[HSE] diamond cubic elemental silicon, substitutional Au dopant neighboring the Li interstitial (Au_Si–Li_i), charge +1, spin 3/2, about C3v symmetry, nucleus: Au with 4 Si at 2.42 to 2.47 Å and 1 Li at 2.47 Å, part of the defect and with the most spin (remark: transition-metal guests' couplings missed their lab check; the ground state is unsure; the orbital term is left out, and may be large): isotropic hyperfine parameter a for ¹⁹⁷Au = -28.8 MHz, dipolar part T of the ¹⁹⁷Au hyperfine coupling (A∥ = a_iso + 2T) = 0.52 MHz